r²SCAN+U gives V<sub>3</sub>K<sub>3</sub>O<sub>8</sub> (P-3m1) an enthalpy of formation of -2.5 eV/atom. r²SCAN+rVV10 predicts that Cu<sub>4</sub>Ca<sub>3</sub>Ge<sub>4</sub> (Immm) has a shear modulus G of 39 GPa and an elastic modulus of 99 GPa. r2SCAN meta-GGA gives HfSe (P-6m2) an area fraction of {0001} facets in the Wulff shape of 2.4 %. r2SCAN meta-GGA predicts that purple gold (AuAl<sub>2</sub>) has a calculated electronic band gap of 0.0 eV. In the lab, AuAl2 (Fm-3m) shows a band gap of 0 eV (a metal, no gap). HSEsol gives CaSc<sub>2</sub>O<sub>4</sub> (calcium scandate) (Cmcm) a calculated electronic band gap of 4.4 eV. r2SCAN meta-GGA predicts that a (100)-oriented surface of NiAg<sub>2</sub>F<sub>4</sub> (P2<sub>1</sub>/c) has an ionization potential (IP) of 5.5 eV. r2SCAN meta-GGA predicts that Ga<sub>2</sub>BeO<sub>4</sub> (P2<sub>1</sub>/m) has a shear modulus G of 53 GPa and an elastic modulus of 144 GPa. r2SCAN meta-GGA gives Sc<sub>2</sub>SCl<sub>2</sub> (R-3m) a magnetic moment of 0.0 Bohr magnetons per atom.